Computed values

trigonal In₄Cu₃Ni₅ (No. 156), Cd_In defect (next to 3 Cu, 3 In and 8 Ni), sublattice concentration 1/12 by DFT-HSE06 (remark: doubtful: it includes the strain energy of another functional's geometry) => substitution energy 0.5 eV
trigonal PtSn₂Zr₂S₁₀ (No. 164), In_Zr defect, sublattice concentration 1/6 by PET-OMat-S+D3(BJ) (machine-learned potential) => substitution energy 4.1 eV
orthorhombic AgPtMo₅Nb (No. 25), Au_Ag defect, sublattice concentration 1/4 by PET-MAD-S 1.6 (machine-learned potential) => substitution energy -1.1 eV
BaY2O4 (Fd-3m), Rb substituting for Ba, 1 in 8 by DFT-r2SCAN => substitution energy 4.9 eV
ilmenite-type ZnGeO₃, Sn_Zn defect, sublattice concentration 1/8 by r²SCAN+SOC => substitution energy 3.1 eV
pyrite-type PbO₂, Hf_Pb defect, sublattice concentration 1/8 by DFT-r2SCAN (remark: doubtful) => substitution energy -8.0 eV
monoclinic ThSrK₂Se₄ (No. 10), La_Th defect, sublattice concentration 1/4 by DFT-PBEsol => substitution energy 1.2 eV
monoclinic Ti₅Ge (No. 12), Ta_Ti defect (site 1 of 3), sublattice concentration 1/30 by DFT-HSE06 => substitution energy 0.4 eV
SrNi4O8 (R-3m), Al substituting for O (site 2 of 2), 1 in 16 by DFT-HSE06 (remark: doubtful: it includes the strain energy of another functional's geometry) => substitution energy -5.5 eV
rhombohedral Y₃O (No. 167), Cl_O defect, sublattice concentration 1/8 by SevenNet-0 (machine-learned potential) => substitution energy 3.7 eV
cubic SnGaCo (No. 216), Pb_Ga defect, sublattice concentration 1/8 by revTPSS (remark: doubtful: it includes the strain energy of another functional's geometry) => substitution energy 1.3 eV
monoclinic HfScTe₄ (No. 10), Zr_Hf defect, sublattice concentration 1/4 by rVV10 => substitution energy -0.2 eV
orthorhombic ordered NbAs₀.₂₅P₀.₇₅ (No. 25), Ti_Nb defect (site 1 of 6), sublattice concentration 1/16 by SevenNet-l3i5 (machine-learned potential) => substitution energy -0.2 eV
tetragonal Rh₃Nb₂Ta (No. 123), vanadium-for-Ta substitution, sublattice concentration 1/4 by DFT-PBEsol => substitution energy 0.2 eV
hexagonal In₃Ni₃Mg₂ (No. 193), Cd_In defect, sublattice concentration 1/12 by DFT (LDA) (remark: doubtful: it includes the strain energy of another functional's geometry) => substitution energy 0.4 eV
cubic Al₂Ta₃C (No. 213), S_C defect, sublattice concentration 1/4 by r²SCAN+rVV10+SOC => substitution energy 0.6 eV